* a free-standing (101) film of 6 cation layers cut from tetragonal (P42/nmc) ZrO2, indexed on a 3.6 × 3.6 × 5.2 Å cell, bare, doped with 1 Nb for Zr and 1 N for O per 45 Å² cell, dopants in the middle layers: PBEsol on r2SCAN+rVV10 geometries (remark: not checked against measurements) Nb dopant solution energy vs. monoclinic NbON taken in and monoclinic ZrO2 expelled 0.618 eV per Nb, magnitude of the dopant-induced change in the vacuum potential step across the slab 0.06 eV
* the reaction Al(CH3)3* → Al(CH3)2* + CH3* on Al-terminated γ-TiAl(110) precovered with 8.8 Cl per nm², 1.37 nm² cell: harmonic transition-state theory on optB88-vdW//rev-vdW-DF2 (remark: the same calculation in rev-vdW-DF2 missed its lab check on clean surfaces' barriers; the layer has a lower arrangement that the search missed; the surface itself rearranges; counts from the reactant's rearranged layer; the search may have missed a lower arrangement of the layer; may include a further rebuilding of the surface; the layer is metastable; any barrier to entering the layer is left out) base-10 logarithm of the reaction probability per incident gas molecule at 300 °C, if not blocked by the layer -2.3
* wurtzite ZnO with Ga on 12.5% of the cation sites and compensating vacancies on 6.25% of the cation sites, stress-free, one quasi-random Zn39Ga6O48 cell, uniform polarization reversal through the layered hexagonal structure: r2SCAN+rVV10 (remark: not checked against measurements) ferroelectric switching barrier 62.6 meV per formula unit, ΔE(reversed − initial), same dopant site occupancy 6.9 meV per formula unit
* amorphous 1:3:6 indium-gallium-zinc oxide, O atom (bonded to 4 Zn; 3.37 Å from the defect) at interstitial H (charge +1; as a hydroxyl; nearest metals Ga at 2.4 Å, Zn at 2.6 Å, Zn at 2.6 Å, Ga at 2.8 Å and Zn at 3.1 Å): HSE06 on r2SCAN geometries (remark: such values missed their lab check; a learned potential made the glass) ¹⁷O quadrupolar coupling constant C_Q 2.28 MHz
* monoclinic HfO2 (P21/c), In on Hf's site next to interstitial Li, charge +1, spin 1/2, about C1 symmetry, nucleus: Hf with 7 O at 2.07 to 2.19 Å, 2.16 Å from the atom with the most spin: PBEsol on HSE06 geometries spin-up minus spin-down electron count in the atom's Voronoi cell -0.011 electrons
* zinc-blende ZnS(110), with one H2S for each top Zn, a third of them split into SH and H, band of the S-H stretch of hydrogen-bonded SH2 bonded to Zn (the higher in wavenumber of 2 such; one mode per cell) at the reacting site after the step S-H* + SiMe3(NMe2) → S-SiMe3* + HNMe2, 1.2 nm² cell: r2SCAN+rVV10 (remark: the product may have lower forms; rough for a hydrogen-bonded group) anharmonic wavenumber ν̃_anh (Morse approximation) 1856 1/cm
* N2O on the bare palladium (111) surface, molecular adsorbate, areal density 0.95 nm⁻²: rev-vdW-DF2 shortest bond length between an N atom of the adsorbate and an Pd atom of the surface 2.14 Å
* bare AlN(10-10), surface N atom (bonded to Al, and to C of the adsorbate; 1.9 Å above the adsorbate-free surface's top heavy atom) beside reacted W(CO)6 (split into C6O5W (on Al and N) and O (on Al)), coverage 1.08 per nm²: r2SCAN on r2SCAN+rVV10 geometries (remark: other products may be lower) ground-state q_Bader(N) -1.60 e, Q_Bader of N (final state, incl. core-hole charge) -1.33 e
* interstitial hydrogen near the interfaces of a ZrO2/SiO2 bilayer dielectric on Si(001), 0.4 Å into amorphous ZrO2 from interface 2, the first SiO2/ZrO2 interface, bonded to 1 O at charge +1 and to 2 Zr at charge -1: HISS (remark: one site in one model; includes a wider rearrangement of the stack; the H stays a proton, with its electrons on the stack's own atoms; its depth differs with its charge; the same calculation in HSE06 missed its lab check) spacing of the (q/q−1) and (q+1/q) charge transition levels, U_eff = ε(q/q−1) − ε(q+1/q), at q = 0 -2.22 eV
* wurtzite ZnO (P63mc), Au on Zn's site, net spin 1 μB at charge +2 and 0 μB at charge +1: DD-r2SCAN ΔQ (+2/+1) 2.25 amu^½ Å, maximum atomic displacement between charge states +2 and +1 0.15 Å
* adsorbate-free Cu(111), band of the symmetric Mo-O stretch of O bonded to Cu and Mo (one mode per cell) at the reacting site after the step MoO2Cl2 → MoO2Cl* + Cl*, 0.9 nm² per periodic cell: PBEsol (remark: such values missed their lab check in r2SCAN+rVV10; the product may have lower forms) harmonic frequency 874 1/cm
* Ge(100)-(2×1):H, one H per surface dimer atom, reaction Ge-H* + ZrCl4 → Ge-Cl* + ZrHCl3 (ligand's swap with surface hydrogen), in-plane supercell area 1.28 nm²: transition-state theory on ωB97M-V//r2SCAN+rVV10 (remark: not checked against measurements; the products lie above the transition state) log10 of the rate coefficient in s⁻¹ for crossing the barrier out of the adsorbed state at 300 °C 0.6, log10 of the rate coefficient in s⁻¹ for crossing the barrier out of the adsorbed state at 400 °C 2.4
* zinc-blende gallium phosphide, substitutional rhenium impurity at the gallium site, total magnetic moment 1 μB for q = +1 and 0 μB for q = 0: HISS (remark: such values missed their lab check) emission linewidth at 0 K for electron capture by the +1 charge state 0.13 eV, emission linewidth at 0 K for hole capture by the 0 charge state 0.13 eV
* (110) surface of α-PdCl2, reaction Pd(C2H5)* + Cl* → Pd vacancy + PdCl(C2H5)(g) at a top Pd atom (originally bonded to 4 Cl), 1.55 nm² slab cell: RPBE//r2SCAN+rVV10 (remark: not checked against measurements) etch product desorption energy 0.55 eV
* anatase (titanium dioxide), substitutional nitrogen impurity at the oxygen site, total magnetization (μB): 1 for q = +2, 0 for q = +1, metastable minimum for q = +1: DD-r2SCAN (remark: one charge is never the lowest (negative U); it has rearranged away from the named sites; a lower electronic state was found; one vibration describes it poorly; the host also self-traps holes; such barriers missed their lab check, and real ones can be far lower) classical barrier to hole trapping by the defect in charge state +1, from configuration-coordinate curves 0.90 eV, Marcus activation energy for hole capture by the defect in charge state +1 0.54 eV
* a single Ga adatom on bare β-Mo2N(001): transition-state theory on r2SCAN+rVV10 with rev-vdW-DF2's prefactor (remark: this method missed its lab check on barriers; the slab's magnetism may be an artefact) single-path hopping rate in the most favourable direction at 25 °C 0.0054 s⁻¹, single-path hopping rate in the most favourable direction at 100 °C 5.6 s⁻¹, single-path hopping rate in the most favourable direction at 250 °C 15000 s⁻¹, single-path hopping rate in the most favourable direction at 400 °C 1.2e+06 s⁻¹